Computed values

When zinc atom replacing aluminum at the Σ3 [1-10](112) symmetric tilt grain boundary in NiAl of CsCl type (areal solute density 1/0.80 nm⁻²) is calculated with r²SCAN (remark: not checked against measurements), the impurity segregation energy at the most favourable site with respect to a substitutional lattice site in bulk NiAl (negative = exothermic) is -0.19 eV.